| crystal | space group | functional | shear modulus (Hill average) [GPa] | Young's modulus (Hill average) [GPa] | elastic constant C11 [GPa] | elastic constant C12 [GPa] | elastic constant C13 [GPa] | elastic constant C33 [GPa] |
|---|---|---|---|---|---|---|---|---|
| tetragonal VNbC2 | #123 | MACE-MPA-0 (machine-learned potential) | 175.8 | 442.7 | 521.8 | 260.0 | 134.8 | 650.6 |